Within r2SCAN, rock-salt ZrB in Fm-3m is found to have an average volume per atom of 14.8 Å³/atom.

Sc$_{23}$Al$_{40}$PO$_{96}$ in #21 was studied in r2SCAN, where its average volume per atom equals 9.9 Å³/atom.